{"formula": "Hg2Cd6S7Se", "sg": "P3m1, no. 156", "case": "+2% biaxial strain in the (11-20) plane", "xc": "PET-OMAD-S (machine-learned potential)", "energy relative to the unstrained cell [meV/atom]": 4.794, "mean in-plane stress, positive in tension [GPa]": 1.561}
{"formula": "Zr2Mo2CrC5", "sg": "R3m", "case": "+2% uniaxial strain along [0001]", "xc": "SevenNet-l3i5 (machine-learned potential)", "energy relative to the unstrained cell [meV/atom]": 3.715, "uniaxial stress, positive in tension [GPa]": 5.432}
{"formula": "Ca3RhCu", "sg": "P2_1/m, no. 11", "case": "+1.6% biaxial strain in the (100) plane", "xc": "r2SCAN", "energy relative to the unstrained cell [meV/atom]": 2.559, "mean in-plane stress, positive in tension [GPa]": 1.072}
{"formula": "Cu2Al9", "sg": "P21/c", "case": "+2.25% shear strain between [010] and [100]", "xc": "r2SCAN", "remark": "doubtful", "energy relative to the unstrained cell [meV/atom]": 0.672}